DFT results

Zn2CdS3 (space group I-4m2), biaxially strained by +2.25% in the (001) plane, cell otherwise fixed / AM05+U / calculated band gap: 1.67 eV
Nb2CuSb3 (space group P-4m2), uniaxially strained by +1.5% along [001] / vdW-DF2 / softest optical mode frequency at q = 0 (negative if unstable): 75.30 cm⁻¹
Al2ScSi2 (space group P-3m1) / r²SCAN / resistivity ρ at 300 K: 15.5 uOhm cm
Pt2Ir3La (space group P6/mmm) / GGA-PBEsol / incompressibility: 234 GPa
Bi3Sn2Ag (space group Cc) / N12 / density of states within about 0.4 eV of the Fermi energy: 0.241 states/eV per atom
AlNbO4 (space group P21/c) / AM05 (remark: doubtful) / electron effective mass: 0.73 mₑ
BaH2CdO2Cl2 (space group P3m1) / HSE / crystal density: 4.036 g/cm^3 / mean nearest-neighbour (NN) spacing: 1.800 Å / unit-cell edge length a: 4.088 Å / unit-cell parameter c: 10.08 Å / average distance from the Ba site to its 3 nearest neighbors: 2.529 Å
GaCdAgTe3 (space group P1) / HSE / volume per atom: 32.4 Å3/atom
MnCa2O3 (space group Immm) / rMS-RPBEl / density of states within about 0.2 eV of the Fermi energy: 0.164 states/eV per atom / spin polarisation near the Fermi level: -9.50 % / maximum atom-resolved spin moment: 3.083 μ_B
AlIrOsTi (space group F-43m) / GGA-PBEsol (remark: without LO-TO splitting) / highest optical phonon frequency at Γ: 334 cm⁻¹
Al2PtNi (space group P4/mmm), uniaxially strained by +0.8% along [001] / HSE / volume per atom: 13.2 Å3/atom
B2AsN (space group P-4m2) / r²SCAN / softest optical mode frequency at q = 0 (negative if unstable): 326.2 cm⁻¹